Computed values

Within ωB97X-D3(BJ), gaseous CoCl2(PMe3) (name: dichloro(trimethylphosphine)cobalt) is found to have a Hirshfeld spin population on the PMe3 ligand of 0.11.